Simulation summary

1. CdZn$_2$Se$_3$ (Cc, #9), (010) face: r2SCAN+rVV10 valence band maximum below the vacuum level 5.9 eV
2. Ag$_3$Sn$_2$ (Cmce, #64): r2SCAN+rVV10 formation energy per atom 0.1 eV atom⁻¹